First-principles data

- Ru2CoCuAl4 (P4mm), (110) surface, 8.4 Å film: HSE (remark: doubtful: it includes the strain energy of another functional's geometry) surface energy 2.00 J/m2
- Ag2ScY3 (P4/mmm), (101) face, 17.0 Å slab: LDA density of states within about 0.2 eV of the Fermi level 1.239 states/eV per atom
- S4Te3Zn7 (R3m), I_Te (site 1 of 3), on 1 of 9 sublattice sites: optPBE-vdW (remark: doubtful: it includes the strain energy of another functional's geometry) substitution energy 0.56 eV
- Au3CuNi2Sn6 (P-3m1), neutral Au_Sn (site 3 of 3), 36-atom host supercell, chemical potentials taken from the elemental phases: r²SCAN defect formation energy 0.71 eV
- Mo3Te4 (R-3): MN12-SX theoretical widest gap near the Fermi level 1.228 eV; vs experimental value: band gap 0 eV (hR15, a metal, no gap)
- PtSe4Ta2Te2 (C2/m): optPBE-vdW (remark: doubtful: it includes the strain energy of another functional's geometry) energy of mixing from PtTa2Se6 and PtTa2Te6 in the C2/m structure -6.966 meV/atom
- Ca2Zn3InGa4 (P-4m2), neutral Ca vacancy, 30-atom cell, from the pure elements: LDA (remark: doubtful: it includes the strain energy of another functional's geometry) defect formation energy 3.40 eV
- HfOP3Zr3 (Immm): MACE-MPA-0 (machine-learned potential) bulk modulus 113 GPa
- S4Se2Sn3, ultrathin sheet: GGA-PBEsol electron affinity 5.20 eV
- AlO4W (C2/m), Au_W, on 1 of 6 sublattice sites: GGA-PBEsol substitution energy 7.23 eV
- Ag2CO3 (P21/m), Ru_Ag, on 1 of 12 sublattice sites: HSE12s theoretical gap between filled and empty levels 1.079 eV, net spin moment of the cell 3 μB
- Au2SbSr2 (P4/mbm): GGA-PBEsol elastic Debye temperature 176.7 K